Computed values

## RuGe2 (C2/m), -0.5% uniaxial strain along [100]
r²SCAN results
maximum first-shell Ge–neighbour separation r_max: 3.339 Å
average transverse strain: 0.127 %

## Y₂Ge₂O₇ (yttrium digermanate) (C2/m), +1% biaxial strain in the (001) plane
HSE results
maximum first-shell Ge–neighbour separation r_max: 1.751 Å
εzz (z normal to the (001) plane): -1.129 %

## Ir₄CaSrGe₄ (Cmmm), +1% biaxial strain in the (001) plane
r²SCAN results
maximum first-shell Ge–neighbour separation r_max: 2.779 Å
εzz (z normal to the (001) plane): -0.455 %

## CdGeAsSb (Cc), +2% biaxial strain in the (100) plane
GGA-PBEsol results
maximum first-shell Ge–neighbour separation r_max: 2.667 Å
εzz (z normal to the (100) plane): -1.322 %

## Na2PbGeSe4 (Cm), +1.5% biaxial strain in the (010) plane
HSE results
maximum first-shell Ge–neighbour separation r_max: 2.408 Å

## BiSbGeO₅ (Cm), +2.4% uniaxial strain along [001]
r²SCAN results
maximum first-shell Ge–neighbour separation r_max: 1.797 Å
average transverse strain: -0.380 %

## Si₂CGe (Pmm2), -2.25% uniaxial strain along [010]
GGA-PBEsol results
maximum first-shell Ge–neighbour separation r_max: 2.315 Å

## Ga₂InY₃La₃Ge₃ (C2), -1.5% biaxial strain in the (001) plane
r²SCAN results
maximum first-shell Ge–neighbour separation r_max: 2.748 Å
εzz (z normal to the (001) plane): 0.863 %

## Ba₄SiGeO₈ (Pmn2₁), at 16 GPa
HSE results
maximum first-shell Ge–neighbour separation r_max: 1.733 Å
relative volume change: -14.47 %

## Si6CSn2Ge3 (C2), -1.6% biaxial strain in the (001) plane
r²SCAN results
maximum first-shell Ge–neighbour separation r_max: 2.523 Å
εzz (z normal to the (001) plane): 0.964 %

## PtGe₂ (platinum digermanide) (Pnnm)
r²SCAN results
maximum first-shell Ge–neighbour separation r_max: 2.546 Å

## GeTe₂ (germanium ditelluride) (Fdd2), +3% biaxial strain in the (001) plane
r²SCAN results
maximum first-shell Ge–neighbour separation r_max: 2.626 Å
εzz (z normal to the (001) plane): -2.447 %

## PbSnGe₃Si₃ (Pm), -0.8% biaxial strain in the (001) plane
GGA-PBEsol results
maximum first-shell Ge–neighbour separation r_max: 2.644 Å
εzz (z normal to the (001) plane): 0.427 %

## W₄Si₃Ge₅ (Imm2), at 15 GPa
r²SCAN results
maximum first-shell Ge–neighbour separation r_max: 2.684 Å
relative volume change: -6.157 %

## Si₄C₃Ge (Pmm2)
r²SCAN results
remark: doubtful: the k-mesh, or the interpolation on it, may be too coarse
maximum first-shell Ge–neighbour separation r_max: 2.335 Å

## SnGe (Imm2)
r²SCAN results
maximum first-shell Ge–neighbour separation r_max: 2.675 Å

## CaGe₃S₄ (Pm), -2.4% biaxial strain in the (010) plane
rVV10 results
maximum first-shell Ge–neighbour separation r_max: 3.082 Å
εzz (z normal to the (010) plane): 1.433 %